LaNi4Cd (space group P63mc, hexagonal) by r2SCAN meta-GGA -> density 8.85 g/cm3, formation energy ΔEcp relative to the most competing phases 75 meV atom⁻¹, atomisation energy per atom 4.11 eV/atom, DOS at EF 0.73 per eV per atom
Ba2Ir3PtSn4 (space group P4/nmm), no spin by DFT (PBE) -> density 10.55 g/cm3, atomisation energy per atom 4.91 eV/atom, DOS at EF 0.51 per eV per atom
TaSi2 (space group I4/mmm, tetragonal) by DFT (PBE) -> density 8.89 g/cm3, formation energy ΔEcp relative to the most competing phases 72 meV atom⁻¹, atomisation energy per atom 6.16 eV/atom, DOS at EF 0.28 per eV per atom; vs lab value: TaSi2 (C40, P6222): density = 9140 kg/m³, or 9.14 g/cm³
alpha-NaAlO2 (space group R-3m, rhombohedral) by r2SCAN meta-GGA -> density 3.64 g/cm3, formation energy ΔEcp relative to the most competing phases 25 meV atom⁻¹, atomisation energy per atom 5.38 eV/atom; vs lab value: density = 3.61 g/cm³ (α-NaFeO2 type, high-pressure form, synthesised at 110 kbar and 900 C)
Cd3O2Cl2 (space group P21/c, monoclinic) by r2SCAN meta-GGA -> density 5.64 g/cm3, formation energy ΔEcp relative to the most competing phases -5 meV atom⁻¹, atomisation energy per atom 2.95 eV/atom
Sm5Pd2Sb (space group I4/mcm, tetragonal) by r2SCAN meta-GGA -> density 8.36 g/cm3, formation energy ΔEcp relative to the most competing phases 22 meV atom⁻¹, DOS at EF 0.85 per eV per atom
Pb2MoO5 (space group C2/m) by r2SCAN meta-GGA -> density 7.01 g/cm3, formation energy ΔEcp relative to the most competing phases -4 meV atom⁻¹, atomisation energy per atom 4.98 eV/atom; vs lab value: density = 7.1 g/cm³ (single crystal)
Cu2ZnHfTe4 (space group P-42m) by r²SCAN+rVV10 -> density 6.71 g/cm3, formation energy ΔEcp relative to the most competing phases 50 meV atom⁻¹, atomisation energy per atom 3.82 eV/atom
Heusler Ni2NbAl by r2SCAN meta-GGA -> density 7.49 g/cm3, atomisation energy per atom 5.28 eV/atom, DOS at EF 0.54 per eV per atom
Cs2Li5Pt10 (space group Amm2, orthorhombic) by r2SCAN meta-GGA -> density 11.42 g/cm3, formation energy ΔEcp relative to the most competing phases -12 meV atom⁻¹, atomisation energy per atom 4.41 eV/atom, DOS at EF 0.25 per eV per atom
ThURh2Pt2 (space group P4/nmm) by r2SCAN meta-GGA -> density 15.02 g/cm3, formation energy ΔEcp relative to the most competing phases 23 meV atom⁻¹, atomisation energy per atom 6.59 eV/atom, DOS at EF 0.53 per eV per atom
PbVO3Cl (space group Pca21, orthorhombic) by r²SCAN+rVV10 -> density 6.26 g/cm3, formation energy ΔEcp relative to the most competing phases 38 meV atom⁻¹, atomisation energy per atom 5.08 eV/atom
ScGaO2(OH)2 (space group Pm, monoclinic) by r2SCAN meta-GGA -> density 4.33 g/cm3, formation energy ΔEcp relative to the most competing phases 34 meV atom⁻¹, atomisation energy per atom 5.10 eV/atom
AlOCl (space group Pmmn, orthorhombic) by r²SCAN+rVV10 -> density 2.96 g/cm3, formation energy ΔEcp relative to the most competing phases 5 meV atom⁻¹, atomisation energy per atom 5.32 eV/atom; vs lab value: density = 2.6 g/cm³ (powder, X-ray density, X-ray diffraction)
PrCo2B2 (space group I4/mmm, tetragonal) by r2SCAN meta-GGA -> density 7.23 g/cm3, formation energy ΔEcp relative to the most competing phases -66 meV atom⁻¹, DOS at EF 0.38 per eV per atom
Ni3Al2Si (space group P212121, orthorhombic) by r2SCAN meta-GGA -> density 6.15 g/cm3, formation energy ΔEcp relative to the most competing phases 2 meV atom⁻¹, atomisation energy per atom 4.91 eV/atom, DOS at EF 0.34 per eV per atom
Ca3Ir (space group Pm-3m) by DFT (PBE) -> density 4.99 g/cm3, formation energy ΔEcp relative to the most competing phases 322 meV atom⁻¹, atomisation energy per atom 3.23 eV/atom, DOS at EF 1.15 per eV per atom
BaRh (space group Pm-3m) by DFT (PBE) -> density 7.52 g/cm3, formation energy ΔEcp relative to the most competing phases 242 meV atom⁻¹, atomisation energy per atom 3.69 eV/atom, DOS at EF 0.57 per eV per atom
Ba2Ru (space group Fm-3m, cubic) by DFT (PBE) -> density 5.95 g/cm3, atomisation energy per atom 3.07 eV/atom, DOS at EF 0.30 per eV per atom
LuYPt2 (space group Fm-3m, cubic), spin-paired calculation by r2SCAN meta-GGA -> density 13.30 g/cm3, atomisation energy per atom 6.25 eV/atom, DOS at EF 0.493 per eV per atom
Na3BaLaO4 (space group Pm, monoclinic) by r2SCAN meta-GGA -> density 4.41 g/cm3, atomisation energy per atom 4.61 eV/atom
Ca3SiO (space group Pm-3m) by r2SCAN meta-GGA -> density 2.64 g/cm3, formation energy ΔEcp relative to the most competing phases -25 meV atom⁻¹, atomisation energy per atom 4.39 eV/atom
NaErMgCl6 (space group Fdd2, orthorhombic) by r²SCAN+rVV10 -> density 3.04 g/cm3, formation energy ΔEcp relative to the most competing phases 15 meV atom⁻¹
LiInMo2O8 (space group C2/c, monoclinic) by DFT (PBEsol) -> density 5.35 g/cm3; vs lab value: LiInMo2O8 (phase not stated): density = 4.21 g/cm³ (single crystal)
BaCo2Si2 (space group I4/mmm, tetragonal) by DFT (PBE) -> density 5.50 g/cm3, formation energy ΔEcp relative to the most competing phases 36 meV atom⁻¹, atomisation energy per atom 4.68 eV/atom, DOS at EF 0.34 per eV per atom
BaYSb (space group I4/mmm, tetragonal) by r²SCAN+rVV10 -> density 5.38 g/cm3, formation energy ΔEcp relative to the most competing phases 31 meV atom⁻¹, atomisation energy per atom 4.16 eV/atom, DOS at EF 0.69 per eV per atom
Sc2Pt2Hg (space group Pmma), no spin by r²SCAN+rVV10 -> density 12.19 g/cm3, atomisation energy per atom 5.29 eV/atom, DOS at EF 0.466 per eV per atom
δ-Ni2Al3 (space group P-3m1) by r2SCAN meta-GGA -> density 4.87 g/cm3, formation energy ΔEcp relative to the most competing phases -25 meV atom⁻¹, atomisation energy per atom 4.66 eV/atom, DOS at EF 0.23 per eV per atom; vs lab value: density = 4.9 g/cm³
NaPd3H (space group Pm-3m, cubic) by r²SCAN+rVV10 -> density 8.84 g/cm3, atomisation energy per atom 3.48 eV/atom, DOS at EF 0.65 per eV per atom
Ti2Mo5S13 (space group R3) by DFT-LDA -> density 4.97 g/cm3
Ca4SnSe5 (space group I4, tetragonal) by r2SCAN meta-GGA -> density 4.20 g/cm3, formation energy ΔEcp relative to the most competing phases 24 meV atom⁻¹, atomisation energy per atom 4.35 eV/atom
NaAs4O6Br (space group P6/mmm) by r²SCAN+rVV10 -> density 4.03 g/cm3, formation energy ΔEcp relative to the most competing phases 38 meV atom⁻¹, atomisation energy per atom 4.02 eV/atom